{"compound": "H-terminated 4H-SiC(0001) with one H bonded to every topmost Si", "system": "recoil ejection of H from the surface, single trajectory, topmost H bonded to 1 surface Si atom and given 4.075 eV of kinetic energy along the outward normal, 0.98 nm² supercell, T = 0 K", "method": "r2SCAN molecular dynamics", "greatest force pulling the H back [eV/Å]": 3.09, "rise of the H at the greatest force [Å]": 0.53, "angle of its flight from the normal (as the H comes clear) [degrees]": 0, "kinetic energy of its lateral motion (as the H comes clear) [eV]": 0.00, "kinetic energy of the slab (as the H comes clear) [eV]": 0.02, "largest displacement in the slab (as the H comes clear) [Å]": 0.05}
{"compound": "H-passivated Si(100)-2×1 (one H on every dimer atom) after an uptake of 3.4 HF/nm²", "system": "recoil ejection of H from the surface, one trajectory with 3.707 eV imparted along the outward normal to H lying 1.92 Å below the uppermost atom and held to the surface by 1 H-Si bond, 1.18 nm² surface cell at 0 K", "method": "r2SCAN molecular dynamics", "greatest force pulling the H back [eV/Å]": 2.95, "rise of the H at the greatest force [Å]": 0.53, "angle of its flight from the normal (as the H comes clear) [degrees]": 31, "kinetic energy of its lateral motion (as the H comes clear) [eV]": 0.04, "kinetic energy of the slab (as the H comes clear) [eV]": 0.02, "largest displacement in the slab (as the H comes clear) [Å]": 0.11}